{"compound": "vacant O site near the boundary between non-crystalline Y2O3 and non-crystalline SiO2", "system": "at a depth of 1.3 Å in amorphous Y2O3 from interface 1, 4-fold coordinated by Y", "method": "TASK", "remark": "one site in one model; shallow levels aren't counted; a lower structure may be missing", "equilibrium charge state for EF = E_VBM of a-Y2O3 [e]": 2, "equilibrium defect charge in the n-type limit, EF = EC of amorphous Y2O3 [e]": 0.00}